Simulation summary

formula & functional & Ti-I distance in the transition state (breaking bond) [Å] & magnitude of the transition state's imaginary frequency (rigid slab) [cm-1] & net Bader charge on the adsorbate in the transition state [e] & zero-point correction to the forward barrier [eV] \\
\hline
Ti(NH₃)I(a) → Ti(NH₃)(a) + I(a) on TiN(100)-N/Ti & rev-vdW-DF2 & 3.85 & 33 & 0.09 & -0.01 \\
cleavage of adsorbed TiI₃ into adsorbed TiI₂ and one I adatom on the Si-terminated (021) face of TiSi₂ in the C49 structure (lattice constants ordered a < c < b) & rev-vdW-DF2 & 3.08 & 36 & -0.05 & -0.01 \\